crystal, case, theory, remark, result
"initially bare amorphous HfO2, with O replaced by 2 F at 10.0 per nm²", "recoil ejection of HfF from the surface, kick away from the surface along its normal, on HfF as a whole incl. bridging ligands, 3 Hf-O, 2 Hf-F and 1 F-Hf anchoring bonds, Hf 3.39 Å below the topmost atom, 1.19 nm² cell, 0 K", HSE06 on r2SCAN geometries, not checked against measurements; a learned potential made the glass, "unrelaxed binding energy of HfF (cost of removal as a neutral unit, all atoms fixed) 20.40 eV"
"monolayer of MoS2, then modified (added O: 5.7 per nm²)", "recoil ejection of SO2 from the surface, kick along the outward normal to the group SO2 as a whole, which has 2 S-O and 1 S-Mo bonds to the surface and whose S lies 1.18 Å below the highest atom, 1.40 nm² cell at 0 K", r2SCAN+rVV10 on r2SCAN geometries, not checked against measurements, "unrelaxed binding energy of SO2 (cost of removal as a neutral unit, all atoms fixed) 5.41 eV"
AlN(10-10) with every top-layer Al capped by one OH group and every top-layer N capped by one H, "recoil ejection of Al from the surface, Al knocked outward at 0° to the surface normal, starting 3.09 Å below the highest atom, 4 Al-N bonds to the substrate, 0.93 nm² supercell at 0 K", RPBE on r2SCAN geometries, not checked against measurements, energy cost of removing a neutral aluminum atom with all atomic positions fixed 12.60 eV
pristine Cu(111) after an uptake of 1.5 O atoms nm⁻², "recoil ejection of Cu from the surface, outward normal recoil of Cu (9 Cu-Cu, 1 Cu-O surface bonds, depth 1.09 Å below the top atom), cell area 0.66 nm², 0 K", PBEsol on r2SCAN geometries, the same calculation in r2SCAN missed its lab check on differences between elements' cohesive energies, energy cost of removing a neutral copper atom with all atomic positions fixed 5.41 eV
"initially bare amorphous InGaZnO4, then modified (added HF: 3.4 per nm²)", "recoil ejection of F from the surface, kick along the outward normal to the F atom, which has 1 F-In bond to the surface and lies 0.90 Å below the highest atom, 1.16 nm² cell at 0 K", PBEsol on r2SCAN geometries, not checked against measurements; a learned potential made the glass, energy cost of removing a neutral fluorine atom with all atomic positions fixed 5.35 eV
"Ru(0001), with a quarter layer of O in hcp hollows (2×2)", "recoil ejection of O from the surface, kick along the outward normal to the O atom, which has 3 O-Ru bonds to the surface and is outermost, 1.01 nm² cell at 0 K", r2SCAN+rVV10 on r2SCAN geometries, the same calculation in r2SCAN missed its lab check on differences between elements' cohesive energies, energy cost of removing a neutral oxygen atom with all atomic positions fixed 6.09 eV
pristine Mo(100) after an uptake of 2.5 Cl atoms nm⁻², "recoil ejection of MoCl from the surface, kick along the outward normal to the group MoCl as a whole with ligands that it shared with its neighbours, which has 9 Mo-Mo and 1 Cl-Mo bonds to the surface and whose Mo lies 2.12 Å below the highest atom, 0.79 nm² cell at 0 K", PBEsol on r2SCAN geometries, the same calculation in r2SCAN missed its lab check on differences between elements' cohesive energies, "unrelaxed binding energy of MoCl (cost of removal as a neutral unit, all atoms fixed) 8.90 eV"
surface obtained by adding 0.8 HF units per nm² to clean Ge(100) with p(2×2) dimer buckling, "recoil ejection of H from the surface, H atom 0.14 Å below the topmost atom, with 1 H-Ge bond to the surface, recoil along the outward surface normal, 1.28 nm² cell, 0 K", r2SCAN+rVV10 on r2SCAN geometries, the same calculation in r2SCAN missed its lab check on differences between elements' cohesive energies, energy cost of removing a neutral hydrogen atom with all atomic positions fixed 3.14 eV
pristine W(110) after an uptake of 4.7 F atoms nm⁻², "recoil ejection of W from the surface, outward normal recoil of W (10 W-W, 1 W-F surface bonds, depth 1.59 Å below the top atom), cell area 0.85 nm², 0 K", PBEsol on r2SCAN geometries, the same calculation in r2SCAN missed its lab check on differences between elements' cohesive energies; the free atom's calculated spin isn't the real one's, energy cost of removing a neutral tungsten atom with all atomic positions fixed 10.80 eV
Br-modified Si(100) (1.7 Br atoms/nm² added to the clean p(2×2) buckled-dimer surface), "recoil ejection of Br from the surface, PKA: outermost Br with 1 Br–Si bond to the surface, direction: outward normal, cell: 1.18 nm², temperature: 0 K", RPBE on r2SCAN geometries, the same calculation in r2SCAN missed its lab check on differences between elements' cohesive energies, energy cost of removing a neutral bromine atom with all atomic positions fixed 3.29 eV
a-SiO2 with 1.4 free OH/nm², "recoil ejection of Si from the surface, Si knocked outward at 0° to the surface normal, starting 1.27 Å below the highest atom, 4 Si-O bonds to the substrate, 1.45 nm² supercell at 0 K", PBEsol on r2SCAN geometries, not checked against measurements; a learned potential made the glass, energy cost of removing a neutral silicon atom with all atomic positions fixed 19.78 eV
"monoclinic ZrO2(-111), initially bare, with O replaced by 2 F at 6.8 per nm²", "recoil ejection of ZrF from the surface, kick away from the surface along its normal, on ZrF as a whole incl. bridging ligands, 4 Zr-O, 3 Zr-F and 1 F-Zr anchoring bonds, Zr 2.95 Å below the topmost atom, 1.33 nm² cell, 0 K", r2SCAN+rVV10 on r2SCAN geometries, not checked against measurements, "unrelaxed binding energy of ZrF (cost of removal as a neutral unit, all atoms fixed) 20.35 eV"